Q: What does PBEsol give for the band of the symmetric Ge-H stretch of GeH3 bonded to Si (one mode per cell) at the reacting site after the step GeH4(g) → GeH3* + H* (at the two atoms of one dimer (bare Si and bare Si)) on clean Si(001)-2×1 (2.4 nm² cell) (remark: not checked against measurements; the product may have lower forms; rough, from few k-points)?
A: The integrated IR absorption intensity per cell, summed over both in-plane polarisations is 68 km/mol.

Q: What does PBEsol give for the band of the O-H stretch of OH bonded to Ge (the lower in wavenumber of 2 such; one mode per cell) at the reacting site after the step O-H* + HfCl4 → O-HfCl3* + HCl on Ge(100)-2×1 saturated with one OH and one H per dimer (OH groups aligned on one side of the row) (1.3 nm² cell) (remark: not checked against measurements; the product may have lower forms)?
A: The infrared band strength per cell for out-of-plane polarisation is 6.1 km/mol.